## intermetallic Zr$_{12}$In$_{3}$Ga (P4/mmm, tetragonal)
r2SCAN results
DOS at E$_{F}$: 0.70 per eV per atom

## holmium cobalt silicide (Ho$_{5}$Co$_{4}$Si$_{14}$) (P2$_{1}$/c, monoclinic)
r2SCAN results
DOS at E$_{F}$: 0.29 per eV per atom

## intermetallic HfV$_{5}$Mo$_{6}$ (Immm, orthorhombic)
r2SCAN results
DOS at E$_{F}$: 0.84 per eV per atom

## CaNi5P3 (Cmcm)
r2SCAN results
DOS at E$_{F}$: 0.45 per eV per atom

## CdPaI$_{2}$F$_{6}$ (Cmmm, orthorhombic)
r2SCAN+rVV10 results
DOS at E$_{F}$: 0.055 per eV per atom

## intermetallic Ti$_{3}$Pt$_{4}$Al (Pmma, orthorhombic)
r2SCAN results
DOS at E$_{F}$: 0.65 per eV per atom

## intermetallic TiCo$_{4}$In (F$\bar{4}$3m, cubic)
r2SCAN results
DOS at E$_{F}$: 1.35 per eV per atom

## V$_{4}$GaC$_{2}$As (P$\bar{6}$m2, hexagonal)
r2SCAN results
DOS at E$_{F}$: 0.52 per eV per atom

## intermetallic Mg$_{2}$Pd$_{8}$Sn (C2/m, monoclinic)
r2SCAN results
DOS at E$_{F}$: 0.33 per eV per atom

## Co4CeB4 (P42/nmc, no. 137)
r2SCAN results
DOS at E$_{F}$: 0.26 per eV per atom

## zirconium zinc oxide (Zr$_{3}$Zn$_{3}$O) (Fd$\bar{3}$m, cubic)
r2SCAN results
DOS at E$_{F}$: 0.60 per eV per atom

## intermetallic PdCu$_{5}$Au$_{2}$ (I4/mmm, tetragonal)
r2SCAN results
DOS at E$_{F}$: 0.26 per eV per atom

## gallium selenide (Ga$_{3}$Se$_{4}$) (P$\bar{4}$3m, cubic)
r2SCAN+rVV10 results
DOS at E$_{F}$: 0.36 per eV per atom

## BaMg$_{4}$Ge$_{2}$Si (P4/mmm, tetragonal)
r2SCAN results
DOS at E$_{F}$: 0.088 per eV per atom

## intermetallic CoNiPd$_{2}$ (P4/mmm, tetragonal)
r2SCAN results
DOS at E$_{F}$: 0.95 per eV per atom

## CrSeS (P21/m)
r2SCAN+rVV10 results
DOS at E$_{F}$: 0.50 per eV per atom

## intermetallic Ba$_{3}$Pd$_{2}$Ga$_{4}$ (P$\bar{6}$m2, hexagonal)
r2SCAN results
DOS at E$_{F}$: 0.62 per eV per atom

## Mg2CoSn2 (C2/c)
r2SCAN results
DOS at E$_{F}$: 0.51 per eV per atom

## intermetallic ZrMnPd$_{6}$ (P4/mmm, tetragonal)
r2SCAN results
DOS at E$_{F}$: 0.61 per eV per atom

## HfCo$_{2}$SiC (Cmcm, orthorhombic)
r2SCAN results
DOS at E$_{F}$: 0.32 per eV per atom

## intermetallic La$_{5}$Ag$_{2}$Au$_{5}$ (C2/m, monoclinic)
r2SCAN results
DOS at E$_{F}$: 0.64 per eV per atom

## strontium rhodium palladium arsenide (SrRhPdAs$_{2}$) (I$\bar{4}$m2, tetragonal)
r2SCAN results
DOS at E$_{F}$: 0.68 per eV per atom

## CuNi5B2 (Immm, no. 71)
r2SCAN results
DOS at E$_{F}$: 0.40 per eV per atom

## Y5Si2B8 (P4/mbm)
r2SCAN results
DOS at E$_{F}$: 0.29 per eV per atom

## Cr3GaCN (P-3m1)
r2SCAN results
DOS at E$_{F}$: 0.44 per eV per atom

## RuPdIn2 (P4/mmm)
r2SCAN results
DOS at E$_{F}$: 0.24 per eV per atom

## intermetallic Hf$_{2}$Co$_{3}$Pt$_{3}$ (Pmmm, orthorhombic)
r2SCAN results
DOS at E$_{F}$: 0.29 per eV per atom

## intermetallic V$_{5}$Ru$_{4}$Pt (P4/mmm, tetragonal)
r2SCAN results
DOS at E$_{F}$: 0.86 per eV per atom

## intermetallic Hf$_{2}$TaAg (P4/mmm, tetragonal)
r2SCAN results
DOS at E$_{F}$: 0.64 per eV per atom

## rubidium lead fluoride (RbPb$_{2}$F$_{7}$) (Cmmm, orthorhombic)
r2SCAN results
DOS at E$_{F}$: 0.23 per eV per atom

## yttrium magnesium antimonide (YMg$_{2}$Sb$_{2}$) (P$\bar{3}$m1, trigonal)
r2SCAN+rVV10 results
DOS at E$_{F}$: 0.34 per eV per atom

## intermetallic RhIrPt (P3m1, trigonal)
r2SCAN results
DOS at E$_{F}$: 1.31 per eV per atom